Calculated properties

a-Al2O3 between two TaN(001) contacts, Al atom (bonded to 4 O at 1.73 to 1.81 Å; 3.4 Å into the amorphous Al2O3 from the electrode's outer plane) in a stack by r2SCAN ΔSCF (remark: atoms' shifts narrowly missed their lab check; one small model of the interface; the stack has a lower, rebuilt form; the oxide's binding energies are probably too high) → Fermi-level-referenced Al 2p binding energy (calibrated with one measured line) 76.11 eV
amorphous SiO2 with a monoclinic HfO2(001) overlayer, added Al atom (bonded to 5 O at 1.81 to 2.06 Å; 1.3 Å into the monoclinic HfO2 from the interface) at an O vacancy with 2 Al in place of 2 Hf beside it (charge 0; 1.3 Å into the monoclinic HfO2 from the interface) in a stack by r2SCAN ΔSCF on HSE06 geometries (remark: atoms' shifts narrowly missed their lab check; one small model of the interface) → core-level Al 2p binding energy (from the valence band maximum of monoclinic HfO2, calibrated to one measured line) 72.97 eV
m-HfO2(001) between two TaN(001) contacts, added Al atom (bonded to 3 O at 1.79 to 1.87 Å; 3.2 Å into the monoclinic HfO2(001) from the electrode's outer plane) at Al on Hf's site (3.2 Å into the monoclinic HfO2(001) from the electrode's outer plane) in a stack by r2SCAN ΔSCF (remark: atoms' shifts narrowly missed their lab check; one small model of the interface; the stack has a lower, rebuilt form; includes a wider rearrangement of the stack; atoms move off their sites; the oxide's binding energies are probably too high) → Fermi-level-referenced Al 2p binding energy (calibrated with one measured line) 74.61 eV
Mo(110)/a-Al2O3/Mo(110) MIM structure with 6.2 added oxygen atoms per nm², Al atom (bonded to 5 O at 1.81 to 1.94 Å; bonded to the added O; 2.6 Å into the amorphous Al2O3 from the electrode's outer plane) at interstitial O (1.1 Å outside the electrode's outer plane) in a stack by PBEsol ΔSCF on r2SCAN geometries (remark: atoms' shifts narrowly missed their lab check; one small model of the interface; the stack has a lower, rebuilt form; the oxide's binding energies are probably too high) → Fermi-level-referenced Al 2p binding energy (calibrated with one measured line) 75.14 eV